InGaZnO4 in the amorphous phase, O atom (of a hydroxyl; neighbours Ga at 1.97 Å (which has 5 O), In at 2.15 Å (6 O); H at 0.975 Å; 0.98 Å from the defect) at interstitial H (charge -1; as a hydroxyl; nearest metals Zn at 2.2 Å, Zn at 2.3 Å, Ga at 2.4 Å, In at 2.7 Å and In at 3.0 Å) by r²SCAN (remark: such values missed their lab check; a learned potential made the glass; it may ionize in a larger cell; metals trap two of the electrons, and in HSE06 such forms are almost never as stable as charge +1; includes a lasting rearrangement of the glass; the sign means little, as η is near 1) → quadrupole coupling C_Q of ¹⁷O 5.54 MHz, field-gradient asymmetry η 0.88